Calculated properties

Formula & Symmetry & Theory & Remark & Tr(κ$_{L}$)/3 at room temperature [W/(m K)] & in-plane (⊥ c) lattice thermal conductivity at room temperature [W/(m K)] & Lattice thermal conductivity κ$_{L}$ along c at room temperature [W/(m K)] & κ$_{l}$,avg (300 K, no isotope scattering) [W/(m K)] \\
\hline
InGa$_{2}$PSb$_{2}$ & P3m1 & PET-MAD-S 1.6 (machine-learned potential) & metallic, and in good metals electrons carry most of the heat; the lattice part leaves out scattering by electrons, so may be too high & 8.103 & 8.690 & 6.927 & 8.171 \\